{"compound": "tetragonal Sc3Ir2Sn", "space_group": "#123", "method": "HISS+SOC", "near-Fermi-level density of states (DOS, window half-width ≈ 0.2 eV) [states/eV per atom]": 0.243}
{"compound": "tetragonal Co2PdNi2(110)", "space_group": "#139", "system": "7.2 Å thick film", "method": "DFT-HSE06", "computed E_gap [eV]": 0.0}